DFT results

When an ordered monolayer of the carboxylic acid C12H25NO2 (R-COOH → RCOO* + H*, R = 11-aminoundecyl, H* on a surface anion) on clean AlN(101̄0) surface (grafting density 4.32 molecules/nm², 2 per simulation cell) is calculated with optB88-vdW on rev-vdW-DF2 geometries (remark: not checked against measurements), the reaction energy per molecule relative to the uncoated surface and gas-phase molecules (negative = favorable) is -5.40 eV.
When an ordered monolayer of the silanetriol C12H25F3O3Si (O-H* + R-Si(OH)3 → O-Si(OH)2R* + H2O, R = 12,12,12-trifluorododecyl) on OH-terminated 4H-SiC(0001), one OH per outermost Si atom (grafting density 3.49 molecules/nm², 2 per simulation cell) is calculated with optB88-vdW on rev-vdW-DF2 geometries (remark: not checked against measurements; on the hexagonally stacked one of this polytype's two terraces; the silanes aren't cross-linked), the reaction energy per molecule relative to the uncoated surface and gas-phase molecules (negative = favorable) is -1.93 eV.
We ran BEEF-vdW on rev-vdW-DF2 geometries on an ordered monolayer of the amine C6H7N (R-NH2 → RNH2*, R = phenyl) on adsorbate-free rutile-type GeO₂(110) (grafting density 3.74 molecules/nm², 2 per simulation cell) (remark: not checked against measurements; sensitive to the slab's thickness; not every molecule is bonded to the surface) and found that its reaction energy per molecule relative to the uncoated surface and gas-phase molecules (negative = favorable) is -1.12 eV.
When an ordered monolayer of the alcohol C18H38O (R-OH → RO* + ½ H2, R = octadecyl) on unmodified gold (111) (grafting density 5.49 molecules/nm², 2 per simulation cell) is calculated with r²SCAN+rVV10 on rev-vdW-DF2 geometries (remark: not checked against measurements; without the herringbone reconstruction), the reaction energy per molecule relative to the uncoated surface and gas-phase molecules (negative = favorable) is -0.70 eV and the work function of the surface without the monolayer is 5.28 eV.
We ran BEEF-vdW on rev-vdW-DF2 geometries on an ordered monolayer of the silanetriol C4H12O3Si (O-H* + R-Si(OH)3 → O-Si(OH)2R* + H2O, R = butyl) on hydroxylated α-Al₂O₃(11̄02) with 4.1 terminal and 4.1 bridging OH per nm² (grafting density 4.11 molecules/nm², 1 per simulation cell) (remark: not checked against measurements; the silanes aren't cross-linked) and found that its reaction energy per molecule relative to the uncoated surface and gas-phase molecules (negative = favorable) is -1.55 eV.
When an ordered monolayer of the carboxylic acid C12H25NO2 (R-COOH → RCOO* + H*, R = 11-aminoundecyl, H* on a surface anion) on bare wurtzite ZnO(10-10) (2.98 molecules per nm², 1 per cell) is calculated with r²SCAN+rVV10 on rev-vdW-DF2 geometries (remark: not checked against measurements), the reaction energy per molecule relative to the uncoated surface and gas-phase molecules (negative = favorable) is -3.44 eV.
When an ordered monolayer of the amine C18H39N (R-NH2 → RNH2*, R = octadecyl) on unmodified iridium (111) (grafting density 3.93 molecules/nm², 1 per simulation cell) is calculated with BEEF-vdW on rev-vdW-DF2 geometries (remark: not checked against measurements; a thicker slab probably binds a little more strongly), the reaction energy per molecule relative to the uncoated surface and gas-phase molecules (negative = favorable) is -1.93 eV.
When an ordered monolayer of the silanetriol C6H7F9O3Si (O-H* + R-Si(OH)3 → O-Si(OH)2R* + H2O, R = 1H,1H,2H,2H-perfluorohexyl) on (0001) surface of β-Si₃N₄ with OH and NH coverages of 6.0 and 6.0 nm⁻² (grafting density 2 molecules/nm², 1 per simulation cell) is calculated with BEEF-vdW on rev-vdW-DF2 geometries (remark: not checked against measurements; the silanes aren't cross-linked; the uncoated surface has a lower, rebuilt form), the reaction energy per molecule relative to the uncoated surface and gas-phase molecules (negative = favorable) is -1.08 eV.
When an ordered monolayer of the sulfonic acid C10H5F17O3S (R-SO3H → RSO3* + ½ H2, R = 1H,1H,2H,2H-perfluorodecyl) on bare Pt(111) (3.75 molecules per nm², 1 per cell) is calculated with r²SCAN+rVV10 on rev-vdW-DF2 geometries (remark: not checked against measurements; includes a rearrangement of the surface), the reaction energy per molecule relative to the uncoated surface and gas-phase molecules (negative = favorable) is -1.67 eV.
We ran rev-vdW-DF2 on an ordered monolayer of the phosphonic acid C6H2F5O3P (R-PO(OH)2 → RPO3H* + ½ H2, R = pentafluorophenyl) on unmodified silver (111) (grafting density 3.47 molecules/nm², 2 per simulation cell) (remark: not checked against measurements) and found that its reaction energy per molecule relative to the uncoated surface and gas-phase molecules (negative = favorable) is -1.46 eV, its energy change per unit area on reaction of the gas with the uncoated surface (negative if energy is released) is -5.1 eV/nm² and its work function of the surface without the monolayer is 4.78 eV.
We ran r²SCAN+rVV10 on rev-vdW-DF2 geometries on an ordered monolayer of the thiol C6H6S (R-SH → RS* + ½ H2, R = phenyl) on bare WC(0001), ending in W (grafting density 4.55 molecules/nm², 2 per simulation cell) (remark: not checked against measurements) and found that its reaction energy per molecule relative to the uncoated surface and gas-phase molecules (negative = favorable) is -2.82 eV and its work function of the surface without the monolayer is 5.15 eV.
When an ordered monolayer of the thiol C6H5F9S (R-SH → RS* + ½ H2, R = 1H,1H,2H,2H-perfluorohexyl) on bare Rh(111) (2.3 molecules per nm², 1 per cell) is calculated with r²SCAN+rVV10 on rev-vdW-DF2 geometries (remark: not checked against measurements), the reaction energy per molecule relative to the uncoated surface and gas-phase molecules (negative = favorable) is -2.58 eV and the work function of the surface without the monolayer is 5.25 eV.